Computed values

According to r2SCAN, Pb2ZrTiO6 in R3m has a ΔHf of -2.61 eV atom⁻¹.
According to r2SCAN, orthorhombic tin(II) tungstate has a ΔHf of -2.02 eV atom⁻¹. Measurements on SnWO4 (phase not stated) find a formation enthalpy of -1163 kJ/mol, or -2.009 eV/atom (298 K).